Computed values

| Formula | Symmetry | Case | Method | Computed band gap [eV] |
|---|---|---|---|---|
| RbNaPH | P3m1, #156 | using the KNaPH cell parameters | rMGGAC | 2.14 |